Calculated properties

Compound & Space group & System & Method & Remark & Result \\
\hline
CuAu-I ordered InGaAs$_{2}$ & - & (001) biaxial strain, ε = -1.5% & DFT (PBE) & - & elastic strain energy 3.445 meV atom⁻¹; avg. in-plane stress (+ = tension) -1.332 GPa \\
PdAu$_{7}$ & #65 & [100] axis strained uniaxially by -1% & DFT (PBEsol) & doubtful & elastic strain energy 0.431 meV atom⁻¹ \\
orthorhombic Ba$_{2}$LaCu$_{3}$O$_{7}$ & - & (001) biaxial strain, ε = +1% & r2SCAN meta-GGA & doubtful & elastic strain energy 2.039 meV atom⁻¹ \\
Fe$_{2}$Co$_{3}$Ni$_{3}$ & #47 & (001) biaxial strain, ε = +3% & CHGNet 0.3.0 (machine-learned potential) & - & elastic strain energy 4.410 meV atom⁻¹; avg. in-plane stress (+ = tension) 1.981 GPa \\
Ta$_{4}$SnSe$_{10}$ & #160 & (0001) biaxial strain, ε = +2.4% & PBE+D3(BJ) & - & elastic strain energy 13.10 meV atom⁻¹; avg. in-plane stress (+ = tension) 4.039 GPa \\
GeSi$_{3}$ & #160 & ε$_{biax}$ = +2.4% in the (0001) plane, all other strains zero & DFT (PBEsol) & doubtful & elastic strain energy 15.65 meV atom⁻¹ \\
HfTiGe$_{2}$ & #51 & ε$_{biax}$ = +3.6% in the (001) plane, all other strains zero & MACE-MPA-0 (machine-learned potential) & doubtful & elastic strain energy 44.13 meV atom⁻¹; avg. in-plane stress (+ = tension) 9.892 GPa \\
Sc$_{4}$InN$_{5}$ & #71 & [001] axis strained uniaxially by +1.2% & PET-MAD-S 1.6 (machine-learned potential) & - & elastic strain energy 1.830 meV atom⁻¹; σ (uniaxial, tension positive) 4.129 GPa \\
Al$_{3}$P$_{2}$As & #156 & [1$\bar{1}$00] axis strained uniaxially by -0.75% & DFT (PBE) & - & elastic strain energy 0.450 meV atom⁻¹; σ (uniaxial, tension positive) -0.882 GPa \\
Pd$_{2}$GeSi & #4 & ε$_{biax}$ = +3% in the (100) plane, all other strains zero & PET-OMAD-S (machine-learned potential) & - & elastic strain energy 23.54 meV atom⁻¹; avg. in-plane stress (+ = tension) 7.750 GPa \\
Cd4HgSe5 & I-4m2 & +3% biaxial strain in the (100) plane & DFT-LDA & - & elastic strain energy 12.48 meV atom⁻¹; avg. in-plane stress (+ = tension) 2.373 GPa \\
α-quartz GeO$_{2}$ & - & (0001) biaxial strain, ε = +1% & SevenNet-0 (machine-learned potential) & - & elastic strain energy 0.534 meV atom⁻¹; avg. in-plane stress (+ = tension) 0.583 GPa \\
NbP & #109 & (110) biaxial strain, ε = +1.5% & DFT (PBEsol) & - & elastic strain energy 9.335 meV atom⁻¹; avg. in-plane stress (+ = tension) 6.475 GPa \\
SiSn & R-3m & -1% biaxial strain in the (11-20) plane & DFT (PBE) & - & elastic strain energy 2.204 meV atom⁻¹; avg. in-plane stress (+ = tension) -1.257 GPa \\
KZn2BO3Cl2 & R32 & +1.6% biaxial strain in the (0001) plane, other dimensions held & DFT (PBEsol) & - & elastic strain energy 3.243 meV atom⁻¹ \\
Cu$_{2}$H$_{2}$OS & #6 & (001) biaxial strain, ε = +0.8% & optB88-vdW & doubtful: it relaxed to a cell whose proportions differ from the given one's by over 8% & elastic strain energy 0.215 meV atom⁻¹; avg. in-plane stress (+ = tension) 0.395 GPa \\
CuInPCl & #24 & ε$_{biax}$ = +2% in the (001) plane, all other strains zero & MACE-MPA-0 (machine-learned potential) & - & elastic strain energy 1.327 meV atom⁻¹; avg. in-plane stress (+ = tension) 0.738 GPa \\
InGaS$_{3}$ & #161 & applied [11$\bar{2}$0]–[1$\bar{1}$00] shear of +1.5% & SevenNet-0 (machine-learned potential) & - & elastic strain energy -0.417 meV atom⁻¹; stress in shear 0.014 GPa \\
D019 Ti$_{3}$Ga & #194 & (0001) biaxial strain, ε = -1.5% & DFT (PBEsol) & - & elastic strain energy 6.005 meV atom⁻¹; avg. in-plane stress (+ = tension) -4.255 GPa \\
Pb$_{2}$ZrHfO$_{6}$ & #160 & [0001] axis strained uniaxially by +0.8% & DFT (PBE) & - & elastic strain energy 0.345 meV atom⁻¹; σ (uniaxial, tension positive) 1.169 GPa \\
TiPt3S6Se2 & P3m1 & +2.4% biaxial strain in the (0001) plane & PBE+D3(BJ) & - & elastic strain energy 12.14 meV atom⁻¹; avg. in-plane stress (+ = tension) 4.410 GPa \\
YLuV$_{2}$O$_{8}$ & #119 & (001) biaxial strain, ε = +2% & PET-OMAD-S+D3(BJ) (machine-learned potential) & - & elastic strain energy 7.320 meV atom⁻¹; avg. in-plane stress (+ = tension) 4.558 GPa \\
Fe$_{2}$BiAsO$_{6}$ & #146 & (0001) biaxial strain, ε = +3% & PET-OMat-S (machine-learned potential) & - & elastic strain energy 15.40 meV atom⁻¹; avg. in-plane stress (+ = tension) 5.986 GPa \\
SiGe$_{3}$ & #156 & (0001) biaxial strain, ε = +0.75% & DFT (PBE) & - & elastic strain energy 1.345 meV atom⁻¹; avg. in-plane stress (+ = tension) 1.231 GPa \\